Simulation summary

Crystal & Symmetry & System & Theory & Remark & log₁₀ D*(Co) (value or upper bound, 1200 K, 2% Co vacancies, uMLIP MD) [cm²/s] \\
\hline
MnFe$_2$Co$_3$ & No. 123 & element: Co, temperature: 1200, vacancies: 2 & PET-OMat, by classical dynamics & an upper limit & -8.46 \\